## α-strontium disilicide
PBEsol results
lowest optical-branch frequency at the BZ center (negative for an imaginary mode): 61.99 cm-1

## B<sub>2</sub>AsSb (P3m1)
PET-MAD-S 1.6 (machine-learned potential) results
lowest optical-branch frequency at the BZ center (negative for an imaginary mode): 117.4 cm-1

## GdFeO3-type bismuth nickelate
CHGNet 0.3.0 (machine-learned potential) results
lowest optical-branch frequency at the BZ center (negative for an imaginary mode): -91.55 cm-1

## ordered Sc<sub>0.75</sub>Al<sub>0.25</sub>N (Pmmm), (100) in-plane biaxial strain of +1.5%
MACE-MPA-0 (machine-learned potential) results
lowest optical-branch frequency at the BZ center (negative for an imaginary mode): -166.3 cm-1

## MgLaLuO<sub>4</sub> (I4mm)
PBEsol results
lowest optical-branch frequency at the BZ center (negative for an imaginary mode): -124.6 cm-1
mean clamped-ion dielectric constant: 4.615

## InSnTe<sub>2</sub> (P4/mmm), (001) in-plane biaxial strain of -0.5%
MACE-MPA-0 (machine-learned potential) results
lowest optical-branch frequency at the BZ center (negative for an imaginary mode): 29.39 cm-1

## zinc-blende aluminum antimonide, -3% uniaxial deformation along [111]
PBE results
lowest optical-branch frequency at the BZ center (negative for an imaginary mode): 307.8 cm-1

## Mg<sub>2</sub>Sn<sub>3</sub>O<sub>5</sub> (R3m)
SevenNet-0+D3(BJ) (machine-learned potential) results
lowest optical-branch frequency at the BZ center (negative for an imaginary mode): -30.73 cm-1

## tantalum ditelluride (TaTe<sub>2</sub>), 2D form
PET-OMat-S (machine-learned potential) results
lowest optical-branch frequency at the BZ center (negative for an imaginary mode): 95.10 cm-1

## zinc-blende CdTe (F-43m), +3.6% uniaxial strain along [001], other dimensions held
Stillinger-Weber (force field) results
lowest optical-branch frequency at the BZ center (negative for an imaginary mode): 163.1 cm-1

## CsAg<sub>2</sub>In<sub>2</sub>As<sub>3</sub> (P-4m2), +1.5% equibiaxial strain in (001), other strain components zero
PBEsol results
lowest optical-branch frequency at the BZ center (negative for an imaginary mode): -115.5 cm-1

## RuAl<sub>2</sub> (I4/mmm), -0.5% uniaxial deformation along [100]
PBEsol results
lowest optical-branch frequency at the BZ center (negative for an imaginary mode): 253.1 cm-1

## ordered Si<sub>0.5</sub>Ge<sub>0.5</sub> (P-6m2), +2% strain along [11-20], no Poisson relaxation
PBEsol results
lowest optical-branch frequency at the BZ center (negative for an imaginary mode): 64.00 cm-1

## LiAg2SbI6 (P4/m)
PBE+D3(BJ) results
lowest optical-branch frequency at the BZ center (negative for an imaginary mode): -52.95 cm-1

## LaBi<sub>2</sub>TiO<sub>6</sub> (P3m1)
MACE-MPA-0 (machine-learned potential) results
lowest optical-branch frequency at the BZ center (negative for an imaginary mode): -183.1 cm-1

## Hf2SnSiO8 (I-4m2), +4.5% biaxial strain in the (100) plane
r2SCAN results
lowest optical-branch frequency at the BZ center (negative for an imaginary mode): -35.30 cm-1
mean clamped-ion dielectric constant: 4.057
polarization-averaged long-wavelength refractive index: 2.014